Computed values

Within r2SCAN+rVV10, perovskite SrTiO3 with 3 Ba for Sr in 4 formula units (lowest arrangement found, (111) film clamped to the lattice of SrRuO3, space group Pm, pseudocubic axes a ≤ b ≤ c) (remark: not checked against measurements; for one orientation of the dopants; omits the quantum motion that keeps real SrTiO3 non-polar; includes local shifts around the defects) is found to have a mean polar displacement of Ti along a of 0.073 Å, a mean polar displacement of Ti along b of 0.076 Å and a mean polar displacement of Ti along c of 0.076 Å.
TiO2:Al,Mo (rutile, 2 Al_Ti + 1 Mo_Ti in 8 f.u.) (lowest-energy configuration found, zero stress, space group Imm2, ideal rutile axes a ≤ b) was studied in LDA (remark: not checked against measurements; undoped rutile TiO2 comes out much too soft; includes local shifts around the defects), where its mean polar displacement of Ti along a equals 0.012 Å, its mean polar displacement of Ti along b equals 0.012 Å and its mean polar displacement of Ti along c equals 0.000 Å.
anatase-phase TiO2 with 1 Sr substituted for Ti and 2 H inserted interstitially in a cell of 16 formula units (most favorable arrangement found, C2 symmetry, no external stress, a ≤ b in the ideal anatase frame) was studied in r2SCAN+rVV10 (remark: not checked against measurements; includes local shifts around the defects), where its mean polar displacement of Ti along a equals 0.019 Å, its mean polar displacement of Ti along b equals 0.019 Å, its mean polar displacement of Ti along c equals 0.000 Å and its ionic polarization from formal charges equals 2.7 μC/cm².
Within r2SCAN+rVV10, anatase TiO2 with 1 Al for Ti and 1 interstitial H in 16 formula units (lowest arrangement found, stress-free, space group P1, the ideal anatase cell's axes a ≤ b) (remark: not checked against measurements; includes local shifts around the defects) is found to have a mean polar displacement of Ti along a of 0.009 Å, a mean polar displacement of Ti along b of 0.009 Å, a mean polar displacement of Ti along c of 0.018 Å and an ionic polarization from formal charges of 2.7 μC/cm².
TiO2:Ca,H (rutile, 1 Ca_Ti + 2 H_i in 16 f.u.) (space group P1, lowest-energy configuration sampled, fully relaxed at zero pressure, a ≤ b in the parent rutile frame) was studied in PBEsol (remark: not checked against measurements; the rutile cell can't hold a distortion that may lower it; undoped rutile TiO2 comes out much too soft; includes local shifts around the defects), where its mean polar displacement of Ti along a equals 0.007 Å, its mean polar displacement of Ti along b equals 0.032 Å, its mean polar displacement of Ti along c equals 0.004 Å and its ionic polarization from formal charges equals 6.4 μC/cm².
Within LDA, Zr-substituted perovskite SrTiO3 (1 Zr on Ti sites per 4 formula units) ((001) layer biaxially strained by 0%, P1 space group, pseudocubic a axis no longer than b) (remark: not checked against measurements; for one orientation of the dopants; its symmetry isn't settled; omits the quantum motion that keeps real SrTiO3 non-polar; includes local shifts around the defects) is found to have a mean polar displacement of Ti along a of 0.050 Å, a mean polar displacement of Ti along b of 0.046 Å and a mean polar displacement of Ti along c of 0.075 Å.
Within PBEsol, a (100) superlattice of rutile TiO2 and ZrO2 (1 and 1 cation planes in turn, stress-free, space group Cmc21, the ideal rutile cell's axes) (remark: not checked against measurements; undoped rutile TiO2 comes out much too soft) is found to have a mean polar displacement of Ti along a of 0.000 Å, a mean polar displacement of Ti along b of 0.000 Å and a mean polar displacement of Ti along c of 0.239 Å.
Within r2SCAN+rVV10, K/Ta co-substituted Sr2TiO4 (Ruddlesden-Popper phase, 2 K replacing Sr and 2 Ta replacing Ti in 4 f.u.) (lowest arrangement found, stress-free, space group P4mm, the ideal Ruddlesden-Popper cell's axes a ≤ b) (remark: not checked against measurements; functionals disagree on whether it's polar; includes local shifts around the defects) is found to have a mean polar displacement of Ti along a of 0.000 Å, a mean polar displacement of Ti along b of 0.000 Å and a mean polar displacement of Ti along c of 0.027 Å.